B2GP-PLYP-D3(BJ)//ωB97X-D3(BJ) gives the gas-phase EI fragmentation pathway SF3Cl + e⁻ → SF2Cl + F⁺ + 2e⁻ (remark: not checked against measurements) a thermochemical threshold energy at 0 K of 20.99 eV.

B2GP-PLYP-D3(BJ)//ωB97X-D3(BJ) predicts that the gas-phase dissociative electron attachment e⁻ + SiMe(OH)2 → SiMe(OH) + OH⁻ (remark: not checked against measurements) has a thermochemical threshold energy at 0 K of 2.21 eV.

B2GP-PLYP-D3(BJ)//ωB97X-D3(BJ) gives the gas-phase dissociative electron attachment e⁻ + Sn(hmds) → Sn⁻ + hmds (hmds: bis(trimethylsilyl)amido) (remark: not checked against measurements) a thermochemical threshold energy at 0 K of 2.32 eV.

PBE0-D3(BJ)//ωB97X-D3(BJ) gives the gas-phase dissociative ionization e⁻ + SiMe2(CF3) → SiMe2⁺ + CF3 + 2 e⁻ (remark: not checked against measurements) a thermochemical threshold energy at 0 K of 10.31 eV.